Computed values

r²SCAN gives Pt2CuZn6 (C2/m) a calculated band gap of 0.00 eV.
r²SCAN gives Y7Fe2Te2 (Imm2) a log moment slope with log volume of 0.82 and a hydrostatic bulk modulus of 56.9 GPa.
HSE predicts that Cs2Rb3Br5 (C2/m) has a calculated least direct gap of 5.20 eV, a calculated band gap with spin-orbit coupling of 5.07 eV and a calculated least direct gap with spin-orbit coupling of 5.07 eV.
r²SCAN predicts that Ta5Nb4In2 (C2/m) has a mean Bader charge (Ta) of 0.06 e, a mean Bader charge (Nb) of 0.23 e and a mean Bader charge (In) of -0.61 e.